Simulation summary

Compound & Symmetry & Method & Elastic constant C44 [GPa] & Poisson's ratio (Hill average) & observed \\
\hline
trigonal S (elemental sulfur) & P3$_{1}$21 & PET-MAD-S 1.6 (machine-learned potential) & 4.06 & 0.297 & S (amorphous, glassy): Poisson's ratio = 0.379 (273 K) \\